Q: What does MS-B86bl give for BaCaF4 (space group Cmcm)?
A: The electron effective mass is 0.67 m0.

Q: What does rMGGAC give for Tl2MgSiS4 (space group I-42m)?
A: The electron effective mass is 0.29 m0.